DFT results

Within r2SCAN meta-GGA, ZrPtSi (#62) is found to have a modulus of elasticity in shear of 108.5 GPa and an elastic modulus of 275 GPa.

LiAlSiC2 (P3m1) was studied in r2SCAN meta-GGA, where its modulus of elasticity in shear equals 83 GPa and its elastic modulus equals 199 GPa.

KMnP (#129) was studied in r²SCAN+rVV10, where its modulus of elasticity in shear equals 24 GPa and its elastic modulus equals 58 GPa.

Within r2SCAN meta-GGA, Hf$_3$Ni$_2$CuAl$_3$ (#189) is found to have a modulus of elasticity in shear of 57 GPa and an elastic modulus of 151 GPa.

GdScMg$_6$ (#225) was studied in r2SCAN meta-GGA, where its modulus of elasticity in shear equals 23.5 GPa and its elastic modulus equals 59.4 GPa.

In the lab, FeB (Pnma) shows a Young's modulus of 343 GPa (298 K). Within DFT (PBE), FeB (I41/amd) is found to have a modulus of elasticity in shear of 163.2 GPa and an elastic modulus of 411 GPa.

Within r2SCAN meta-GGA, Sc3Pd2Au7 (P4/mmm) (no spin) is found to have a modulus of elasticity in shear of 14 GPa and an elastic modulus of 40 GPa.

Within r²SCAN+rVV10, Ba2Sn3O7(OH)2 (P-1) is found to have a modulus of elasticity in shear of 83 GPa and an elastic modulus of 206 GPa.

TiOF (P21/m) was studied in r²SCAN+rVV10, where its modulus of elasticity in shear equals 48 GPa and its elastic modulus equals 118 GPa.

Within r2SCAN meta-GGA, CeHgF6 (P21/m) (no spin) is found to have a modulus of elasticity in shear of 26.4 GPa and an elastic modulus of 70.3 GPa.

Na$_2$SnF$_6$ (#136) was studied in r2SCAN meta-GGA, where its modulus of elasticity in shear equals 18 GPa and its elastic modulus equals 47 GPa.

Sr$_3$Mn$_2$O$_7$ (#139) was studied in r2SCAN meta-GGA, where its modulus of elasticity in shear equals 95.3 GPa and its elastic modulus equals 237 GPa.

TiWOs$_2$B$_2$ (#189) (NSP calculation) was studied in r2SCAN meta-GGA, where its modulus of elasticity in shear equals 190 GPa and its elastic modulus equals 479 GPa.

Hg$_2$GeF$_6$ (#2) was studied in r²SCAN+rVV10, where its modulus of elasticity in shear equals 11.3 GPa and its elastic modulus equals 30.3 GPa.

Within r²SCAN+U, BaMn$_2$AcO$_6$ (#225) is found to have a modulus of elasticity in shear of 104 GPa and an elastic modulus of 260 GPa.

ScAlSi (#63) was studied in r2SCAN meta-GGA, where its modulus of elasticity in shear equals 72.8 GPa and its elastic modulus equals 177 GPa.

Within r2SCAN meta-GGA, LiNbO3-type ZnSnO$_3$ (#161) is found to have a modulus of elasticity in shear of 84 GPa and an elastic modulus of 221 GPa.

Within r2SCAN meta-GGA, tetragonal scheelite BiVO4 (I41/a) is found to have a modulus of elasticity in shear of 46.9 GPa and an elastic modulus of 127 GPa.

Cs$_2$LiCo(CN)$_6$ (#225) (NSP calculation) was studied in r²SCAN+rVV10, where its modulus of elasticity in shear equals 10 GPa and its elastic modulus equals 26 GPa.

HgZrTeO$_6$ (#102) was studied in r²SCAN+rVV10, where its modulus of elasticity in shear equals 58 GPa and its elastic modulus equals 157 GPa.

Be$_4$GaNTe$_4$ (#82) was studied in r2SCAN meta-GGA, where its modulus of elasticity in shear equals 42 GPa and its elastic modulus equals 103 GPa.

Pd$_6$PtHg$_2$Tl (#65) was studied in r2SCAN meta-GGA, where its modulus of elasticity in shear equals 32 GPa and its elastic modulus equals 90 GPa.

Within r2SCAN meta-GGA, Zr3B4 (Immm) is found to have a modulus of elasticity in shear of 169 GPa and an elastic modulus of 394 GPa.

Within r²SCAN+U, CaFe$_2$O$_4$ (#174) is found to have a modulus of elasticity in shear of 79.3 GPa and an elastic modulus of 206 GPa.